Computed values

Formula & Symmetry & Theory & Remark & Result \\
\hline
orthorhombic LaGa$_2$Sn$_2$ & Cmcm & DFT-r2SCAN & - & E$_{form}$ -0.40 eV/atom \\
hexagonal BaRh$_2$In & P6$_3$/mmc & DFT-r2SCAN & - & Im ε$_{inter}$ at ħω = 3 eV 15; Im ε$_{inter}$ at ħω = 5 eV 2.9 \\
Zr2Ge & I4/mmm & DFT-r2SCAN & - & Zr 4d orbital occupancy per atom 3.1; occupied Zr 4d band centre relative to E$_F$ -1.68 eV; Ge 4s orbital occupancy per atom 1.3; occupied Ge 4s band centre relative to E$_F$ -8.77 eV; Ge 4p orbital occupancy per atom 3.1; occupied Ge 4p band centre relative to E$_F$ -2.65 eV \\
monoclinic Fr$_2$Rb$_3$H$_5$ & C2/m & r2SCAN+rVV10 shifted to the HSE06 gap & - & refractive index extrapolated to infinite wavelength 1.70; ion-clamped dielectric constant 2.89; refractive index at 589 nm 1.76; Δn(λ → ∞) 0.010; refractive-index anisotropy at 589 nm 0.012; Abbe number 15 \\
tetragonal BaMgZnGa$_2$ & I$\bar{4}$m2 & DFT-r2SCAN & metallic, and in good metals electrons carry most of the heat & electronic thermal conductivity from the Wiedemann–Franz law at 300 K 34 W m⁻¹ K⁻¹; ratio of bulk to shear moduli (K/G) 1.40; longitudinal wave speed c$_L$ 4.21 km/s; shear-wave speed c$_s$ 2.55 km/s; average sound velocity 2.82 km/s; Θ$_D$ 292 K; minimum phonon thermal conductivity 0.63 W m⁻¹ K⁻¹ \\
triclinic Sr$_2$UVS$_6$ & P$\bar{1}$ & DFT-r2SCAN & - & normalized first moment of the occupied S 3p projected density of states about the VBM -2.64 eV \\
monoclinic ordered Cs$_{0.5}$Rb$_{0.5}$TlF$_2$ & P2/m & DFT-r2SCAN & - & energy above the ground-state hull 42 meV/atom; cohesive energy per atom 3.47 eV/atom; mass per unit volume 6.31 g/cm³; ΔE$_f$ with SOC -2.286 eV/atom \\
tetragonal CaAg$_2$ZrF$_8$ & I$\bar{4}$ & DFT-HSE06 & - & calculated band gap 4.37 eV \\
tetragonal YV$_2$Co$_2$ & I4/mmm & DFT-r2SCAN & - & L* 78; CIELAB a* 1; CIELAB b* -4; CIELAB chroma C* 4 \\
monoclinic MnNbVSe$_4$ & Cm & DFT-r2SCAN & - & Mn-3d N(E$_F$) per eV per Mn atom 0.060; Nb-4d N(E$_F$) per eV per Nb atom 0.67; V-3d N(E$_F$) per eV per V atom 0.22; Se-4p N(E$_F$) per eV per Se atom 0.047 \\
tetragonal Hf$_2$MnCo & P4/mmm & DFT-r2SCAN & - & G 80.0 GPa; Young's modulus (Y) 207 GPa; Poisson's coefficient ν 0.29; mass per unit volume 12.6 g/cm³; hydrostatic bulk modulus 165 GPa; universal anisotropy 0.26 \\
trigonal ordered K$_{0.5}$Na$_{1.5}$SeO$_3$ & P$\bar{3}$ & DFT-r2SCAN & - & m*$_{DOS}$ (electrons) 2.0 mₑ; effective density of states in the conduction band at 300 K 7.2e+19 per cm³; energy separation to the next conduction band 0.68 eV; hole effective mass 5.3 mₑ; m*$_{DOS}$,h 4.8 mₑ; effective density of states for holes at T = 300 K 2.7e+20 per cm³ \\